Calculated properties

Crystal; Symmetry; Case; measured; Theory; Remark; Result
MgHg2SSe2; Cmc21; -; -; hybrid DFT (HSE06); -; calculated direct band gap 1.290 eV
CsRb2MgBr5; Immm; +1.5% biaxial strain in the (100) plane; -; DFT (LDA); -; "strain energy 2.207 meV per atom; average in-plane stress (σxx + σyy)/2 (tensile > 0) 0.658 GPa"
Fe₂MnRh; I4/mmm; -; -; optPBE-vdW; -; "N(E) within ~0.2 eV of EF 1.527 states/eV per atom; avg. Fermi velocity vF 3.111 10⁵ m/s; DOS spin polarization near EF 7.05 %; maximum site-projected spin moment 0.992 Bohr magnetons"
Al₂GaN₃; I4̄m2; uniaxial [100] strain of +0.8%; -; DFT-PBEsol; -; "strain energy 0.609 meV per atom; uniaxial stress (+ tensile, − compressive) 2.336 GPa"
Ba₂LaS₃; P3̄m1; -; -; PET-OMat-S (machine-learned potential); without LO-TO splitting; top zone-centre optical mode 223 1/cm
BaHfO₈Sb₂; C2/m; -; -; DFT-PBEsol; -; "Hill-averaged shear modulus GH 24.64 GPa; Hill Young's modulus EH 60.68 GPa; Hill-averaged Poisson ratio 0.232; longitudinal sound velocity vl (polycrystalline) 3.544 km s⁻¹; transverse wave speed cT in a polycrystalline solid 2.095 km s⁻¹; Debye temperature derived from elastic moduli 269.0 K"
τ-MnAl; P4/mmm; -; -; AM05; without LO-TO splitting; top zone-centre optical mode 351 1/cm
AlCr₆Si; P4/mmm; -; -; PET-OMat-S (machine-learned potential); -; "Hill-averaged shear modulus GH 107.7 GPa; Hill Young's modulus EH 261.0 GPa; C11 299.8 GPa; C12 56.68 GPa; C13 88.21 GPa; C33 296.1 GPa"
AgIn₅S₈; F4̄3m; -; -; DFT (LDA); doubtful: it includes the strain energy of another functional's geometry; E_f -0.63 eV atom⁻¹
LiLuNiSn; F4̄3m; -; -; SG4; without LO-TO splitting; top zone-centre optical mode 389 1/cm
Ga₂In₂S₃Se₂Te; P1; -; -; HISS; -; calculated energy band gap 2.62 eV
lanthanum disilicide; P6₃mc; -; LaSi2 (I41/amd): formation enthalpy = -44.4 kcal/mol (298 K); RPA@r²SCAN; -; E_f -0.43 eV atom⁻¹
AgGa₂Pt₂; P3̄m1; -; -; hybrid DFT (HSE06); -; minimum optical phonon frequency ω_min at the Γ point (imaginary modes negative) 70.15 1/cm
Ag₂AlLa; Fm3̄m; -; -; hybrid DFT (HSE06); -; calculated energy band gap 0.00 eV
Ca₂S₄Th; Cmmm; uniaxial [001] strain of -4.5%; -; r²SCAN+D3(BJ)-ATM; -; "strain energy 16.88 meV per atom; uniaxial stress (+ tensile, − compressive) -4.442 GPa"
NiRu₅; P6̄m2; at a pressure of 10 GPa; -; WC; -; N(E) within ~0.2 eV of EF 0.930 states/eV per atom